Within r²SCAN+rVV10 shifted to the HSE06 gap, C2O2Cl2 (Pbca) is found to have a RI at 589 nm (along a) of 1.63, a n (E ∥ b, λ = 589 nm) of 1.77 and a refractive index along the c axis at 589 nm of 1.80. Within r²SCAN shifted to the HSE06 gap, NaLi₂Nb₃N₆ (C2/m) is found to have an index of refraction at 589 nm for light polarized 34° from the c-axis of 2.72, a n (E ∥ b, λ = 589 nm) of 4.02 and an index of refraction at 50° to the a-axis for a wavelength of 589 nm of 4.04. RuBrCl₃ (C2/m) was studied in r²SCAN+rVV10 shifted to the HSE06 gap, where its RI (589 nm, ⊥ bc plane) equals 2.55, its n (E ∥ b, λ = 589 nm) equals 2.83 and its refractive index along the c axis at 589 nm equals 3.30. Within r²SCAN+rVV10 shifted to the HSE06 gap, PdSCl2 (P-1) is found to have an index of refraction at 24° to the a-axis for a wavelength of 589 nm of 2.40, a real part of the refractive index at 589 nm with the electric field 36° off the b axis of 2.73 and a RI at 589 nm (close to the ab-plane normal) of 2.89. Within r²SCAN shifted to the HSE06 gap, Pb₂TeO₅ (C2/c) is found to have an index of refraction at 10° to the a-axis for a wavelength of 589 nm of 2.30, a RI at 589 nm (close to the ab-plane normal) of 2.35 and a n (E ∥ b, λ = 589 nm) of 2.38. Within r²SCAN shifted to the HSE06 gap, RbCrP₂O₅S₂ (C2) is found to have an index of refraction at 45° to the a-axis for a wavelength of 589 nm of 1.74, a n (E ∥ b, λ = 589 nm) of 1.74 and an index of refraction at 589 nm for light polarized 37° from the c-axis of 1.86. Within r²SCAN+rVV10 shifted to the HSE06 gap, Ba₄P₂O (I4mm) is found to have an ordinary refractive index at 589 nm of 3.01 and a refractive index along the c axis at 589 nm of 3.19. Within r²SCAN shifted to the HSE06 gap with spin–orbit coupling, BiBO₃ (P2/c) is found to have an index of refraction at 589 nm for light polarized 3° from the c-axis of 2.15, a n (E ∥ b, λ = 589 nm) of 2.19 and a refractive index at 589 nm nearly normal to the bc plane of 2.33. Within r²SCAN+U shifted to the HSE06 gap, Ti2O3F (Pnnm) is found to have a RI at 589 nm (along a) of 2.95, a n (E ∥ b, λ = 589 nm) of 3.70 and a refractive index along the c axis at 589 nm of 3.05. Gd₆MgSi₂S₁₄ (P3) was studied in r²SCAN shifted to the HSE06 gap, where its ordinary refractive index at 589 nm equals 2.66 and its refractive index along the c axis at 589 nm equals 2.65. Li₅Mn₃O₈ (P1) was studied in r²SCAN+U shifted to the HSE06 gap, where its n(589 nm, E nearly ⊥ ac) equals 2.14, its index of refraction at 589 nm for light polarized 26° from the c-axis equals 2.29 and its index of refraction at 26° to the a-axis for a wavelength of 589 nm equals 2.35. Within r²SCAN+rVV10 shifted to the HSE06 gap, Rb₃YAc₂S₆ (C2/m) is found to have a refractive index n for 589 nm light polarised normal to (001) of 2.10, a n (E ∥ b, λ = 589 nm) of 2.20 and a RI at 589 nm (along a) of 2.20. Within r²SCAN+rVV10 shifted to the HSE06 gap, Tl₂InBr₅ (I4mm) is found to have an ordinary refractive index at 589 nm of 2.06 and a refractive index along the c axis at 589 nm of 1.99. LiNb₁₃O₃₃ (C2/m) was studied in r²SCAN shifted to the HSE06 gap, where its index of refraction at 4° to the a-axis for a wavelength of 589 nm equals 2.17, its n (E ∥ b, λ = 589 nm) equals 2.23 and its RI at 589 nm (close to the ab-plane normal) equals 2.26. Within r²SCAN+rVV10 shifted to the HSE06 gap, Rb2AgNp3S8 (P1) is found to have a real part of the refractive index at 589 nm with the electric field 35° off the b axis of 2.23, an index of refraction at 17° to the a-axis for a wavelength of 589 nm of 2.28 and an index of refraction at 589 nm for light polarized 25° from the c-axis of 2.26. KPdCl₃ (C2/m) was studied in r²SCAN+rVV10 shifted to the HSE06 gap, where its index of refraction at 36° to the a-axis for a wavelength of 589 nm equals 1.59, its index of refraction at 589 nm for light polarized 48° from the c-axis equals 1.92 and its n (E ∥ b, λ = 589 nm) equals 1.98. Within r²SCAN+rVV10 shifted to the HSE06 gap, C₉H₁₄O₅ (P2₁) is found to have an index of refraction at 589 nm for light polarized 32° from the c-axis of 1.56, a n (E ∥ b, λ = 589 nm) of 1.57 and an index of refraction at 11° to the a-axis for a wavelength of 589 nm of 1.60. Sr₂HgO₂At₂ (C2/m) was studied in r²SCAN shifted to the HSE06 gap with spin–orbit coupling, where its index of refraction at 48° to the a-axis for a wavelength of 589 nm equals 2.30, its n (E ∥ b, λ = 589 nm) equals 2.32 and its index of refraction at 589 nm for light polarized 15° from the c-axis equals 2.43. Within r²SCAN+rVV10 shifted to the HSE06 gap, C₂₂H₄₄N₂O₄ (P1̄) is found to have an index of refraction at 589 nm for light polarized 45° from the c-axis of 1.56, a real part of the refractive index at 589 nm with the electric field 35° off the b axis of 1.61 and an index of refraction at 16° to the a-axis for a wavelength of 589 nm of 1.62. Na₃WH₈ (I4̄2m) was studied in r²SCAN shifted to the HSE06 gap, where its ordinary refractive index at 589 nm equals 1.94 and its refractive index along the c axis at 589 nm equals 1.85. Within r²SCAN shifted to the HSE06 gap, Na₂BiScO₄ (P2/m) is found to have a refractive index n for 589 nm light polarised normal to (001) of 2.07, a n (E ∥ b, λ = 589 nm) of 2.21 and a RI at 589 nm (along a) of 2.28. Rb₃Ce₂AcTe₆ (C2/m) was studied in r²SCAN+rVV10 shifted to the HSE06 gap, where its refractive index n for 589 nm light polarised normal to (001) equals 2.21, its n (E ∥ b, λ = 589 nm) equals 2.35 and its RI at 589 nm (along a) equals 2.35. Within r²SCAN shifted to the HSE06 gap with spin–orbit coupling, Y₂O₂Te (P6₃/mmc) is found to have an ordinary refractive index at 589 nm of 2.58 and a refractive index along the c axis at 589 nm of 2.66. CuPdCl6 (C2/m) was studied in r²SCAN+rVV10 shifted to the HSE06 gap, where its index of refraction at 56° to the a-axis for a wavelength of 589 nm equals 3.33, its real part of the refractive index at 589 nm with the electric field 8° off the b axis equals 3.93 and its index of refraction at 589 nm for light polarized 33° from the c-axis equals 4.05. LiMnP₄O₁₂ (P1) was studied in r²SCAN+U shifted to the HSE06 gap, where its real part of the refractive index at 589 nm with the electric field 43° off the b axis equals 1.57, its index of refraction at 589 nm for light polarized 42° from the c-axis equals 1.60 and its index of refraction at 32° to the a-axis for a wavelength of 589 nm equals 1.68. Within r²SCAN+rVV10 shifted to the HSE06 gap, Cs₃As (P6₃cm) is found to have an ordinary refractive index at 589 nm of 2.60 and a refractive index along the c axis at 589 nm of 3.15. CsNd₂Ag₃Te₅ (Cmcm) was studied in r²SCAN+rVV10 shifted to the HSE06 gap, where its RI at 589 nm (along a) equals 3.73, its n (E ∥ b, λ = 589 nm) equals 3.60 and its refractive index along the c axis at 589 nm equals 3.82. Within r²SCAN+rVV10 shifted to the HSE06 gap, Ba2NpSnS6 (P21/c) is found to have an index of refraction at 47° to the a-axis for a wavelength of 589 nm of 2.93, an index of refraction at 589 nm for light polarized 12° from the c-axis of 2.94 and a n (E ∥ b, λ = 589 nm) of 3.02. Within r²SCAN shifted to the HSE06 gap, KNaWO2F4 (P4/nmm) is found to have an ordinary refractive index at 589 nm of 1.50 and a refractive index along the c axis at 589 nm of 1.87. Within r²SCAN shifted to the HSE06 gap, PrB₂O₄Cl (P1̄) is found to have an index of refraction at 589 nm for light polarized 12° from the c-axis of 1.78, a real part of the refractive index at 589 nm with the electric field 41° off the b axis of 1.81 and an index of refraction at 24° to the a-axis for a wavelength of 589 nm of 1.83. Experiment gives Na6(PO4)2(H2O)1 (phase not stated) a refractive index of 1.499 (at 589 nm, in the basal plane). Na6(PO4)2·H2O (C2/c) was studied in r²SCAN shifted to the HSE06 gap, where its index of refraction at 589 nm for light polarized 18° from the c-axis equals 1.52, its n (E ∥ b, λ = 589 nm) equals 1.53 and its index of refraction at 31° to the a-axis for a wavelength of 589 nm equals 1.54. Within r²SCAN shifted to the HSE06 gap, Rb₂Pb₃O₆ (C2/m) is found to have a refractive index n for 589 nm light polarised normal to (001) of 2.10, a RI at 589 nm (along a) of 2.92 and a n (E ∥ b, λ = 589 nm) of 2.94.